First-principles data

amorphous In-Ga-Zn oxide (In:Ga:Zn = 1:1:2), O atom (bonded to 2 In and 2 Zn at 1.86 to 2.17 Å), defect-free, quenched sample 4; HSE06 on r2SCAN geometries (remark: such values missed their lab check; a learned potential made the glass); quadrupole coupling C_Q of ¹⁷O 1.91 MHz
β-Ga2O3, Tc on Ga's site, on the Ga site with 6 O neighbours at a mean 2.00 Å, net spin 2 μB at charge +2 and 3 μB at charge +1; HSE (remark: such values missed their lab check); emission width at 0 K (electron capture at charge +2) 0.56 eV
H₂ adsorption complex on clean Mo(110), coverage 0.89 per nm², reacted: split into 2 × H (on Mo), 1 H-H bond opened; vdW-DF2 (remark: the same calculation in r2SCAN+rVV10 missed its lab check; other products may be lower); reactive adsorption energy from the gas (negative if exothermic) -1.01 eV
Al-terminated θ-CuAl2(110) / about 10 Å of melt-quenched TaN / Al-terminated θ-CuAl2(110) junction, lowest-energy structure of 3 small-cell samples, stack written from bottom to top, close-packed directions parallel; r²SCAN (remark: this method missed its lab check; a learned potential made the glass; it has moments that may be an artifact); rigid work of separation (at the weakest rigid cut) 2.49 J/m²; relaxed work of separation (at the weakest rigid cut) 2.33 J/m²; rigid work of separation (between the lower CuAl2 and the TaN) 3.37 J/m²; rigid work of separation (between the TaN and the upper CuAl2) 3.81 J/m²
amorphous SiO₂ with 4.1×10¹⁴ OH/cm², full inhibitor layer of tris(dimethylamino)(methyl)silane (bound by SiMe(NMe2)3 + H* → SiC5H15N2* + C2H7N), 1.45 nm² supercell, coverage of 1.4 molecules/nm²; r2SCAN+rVV10 (remark: one patch of a glass that a learned potential made; the slab has a lower form); highest occupied level of the slab (relative to vacuum) -4.87 eV; lowest unoccupied level of the slab (relative to vacuum) -1.19 eV
B2 ruthenium aluminide, Cd_{Al}; r²SCAN (remark: not checked against measurements); isotropic principal value of the elastic dipole (positive if it expands the crystal) 8.6 eV
bare tungsten(110), reaction [C5H7O2]* + Mo(MeCp)(CO)2(NO) → [C5H7O2]Mo(MeCp)(CO)(NO)* + CO (Mo(MeCp)(CO)2(NO) = dicarbonyl(methylcyclopentadienyl)(nitrosyl)molybdenum) at a full inhibitor layer of acetylacetone (enol) (bound by Hacac → C5H7O2* + ½ H2; 2.7 per nm²), lateral cell area 1.48 nm², under 10 Pa of gas; transition-state theory on r2SCAN+rVV10 (remark: not checked against measurements; a spectator ligand has slipped on or left its metal; an unconfirmed saddle; with estimated vibrations); log10 of the prefactor of the reaction from the adsorbed state in s⁻¹ (250 °C) 8.9; log10 of the rate constant of the reaction from the adsorbed state in s⁻¹ (250 °C) -13.3
otherwise clean Si(001)-2×1, with one P atom just under the site, reaction BH2* → BH* + H* (decomposition of an adsorbed fragment; the group's H moves to a surface Si atom that is three or more bonds from its site, and its B atom bonds to a surface Si atom that is two bonds from its site) at the two atoms of one dimer (Si-BH2 and Si-H), 2.36 nm² cell; HSE06-D3(BJ)//r2SCAN+rVV10 (remark: r2SCAN+rVV10 missed its lab check on barriers; its electronic state is in doubt; the surface rearranged as it relaxed); activation barrier 1.39 eV; reverse barrier 1.09 eV